{"compound": "ferroelectric orthorhombic hafnium(IV) oxide", "system": "Sr(Hf)-Sc(Hf) associate", "method": "PBE0", "remark": "the host may rearrange around Sc_Hf–Sr_Hf(+1); the host may rearrange around Sr_Hf(+1)", "pair binding energy (energy released on pairing) for Sc(Hf)⁰ + Sr(Hf)¹⁺ -> (Sc(Hf)–Sr(Hf))¹⁺ [eV]": 0.71}